DFT results

1. IrMn3 (111) surface (Pm-3m, cubic), 6.2 Å thick layer: HSE06 calculated band gap E_g 0.00 eV; vs experimental value: bulk IrMn3 (L12 (AuCu3 type), Pm-3m): band gap = 0 eV (metallic, no gap)
2. Cs2SnCl4Br2 (I4/mmm), neutral Cu interstitial, 36-atom cell, from the pure elements: PBEsol defect formation enthalpy ΔH_f 1.17 eV
3. ordered In0.25Al0.75BAs2 (Cm, monoclinic), O_As defect (site 7 of 8), sublattice concentration 1/24: r2SCAN density of states within about 0.4 eV of the Fermi energy 0.088 states/eV per atom
4. Ag4Zn4Pt (Cm, monoclinic): HISS V/N 15.9 Å³ per atom
5. Pb6Se5Te (P-3m1, trigonal), Bi_Pb defect (site 1 of 3), sublattice concentration 1/18: r2SCAN lattice parameter a 4.393 angstrom, c lattice constant 21.78 angstrom, mean distance between the dopant and its 6 nearest neighbours 2.996 angstrom, ΔV/V (per-atom volumes) -0.101 %
6. titanite-type CaGe2O5 (C2/c, monoclinic), vanadium incorporated on the calcium sublattice, sublattice concentration 1/4: r2SCAN net spin magnetization integrated over the cell 3 μB, largest on-site spin moment 2.373 μB
7. Co2Mn3Ge3 (P63/mcm, hexagonal): PBEsol density of states within about 0.4 eV of the Fermi energy 0.843 states/eV per atom, spin polarization near the Fermi level -30.61 %, largest on-site spin moment 2.829 μB
8. ZrCu2Rb2S4 (C2/m, monoclinic): HSE06 ΔH_f -1.24 eV per atom
9. IrNi (R-3m), (10-10) surface, 5.3 Å film: r²SCAN+rVV10 (remark: doubtful: it includes the strain energy of another functional's geometry) E_surf 3.01 J/m2
10. Al5InAs6 (C2, monoclinic): HSEsol calculated direct gap E_g,dir 2.065 eV, reciprocal of the direction-averaged inverse hole effective mass 0.236 m0
11. NiAu4Cu3 (Pmmm), neutral Cu vacancy (next to 8 Au, 2 Cu and 2 Ni), 32-atom cell, from the pure elements: LDA (remark: doubtful: it includes the strain energy of another functional's geometry) defect formation enthalpy ΔH_f 1.19 eV
12. RhSn2 (Fm-3m), Al substituting for Sn, 1 in 16: r2SCAN energy of substitution -0.29 eV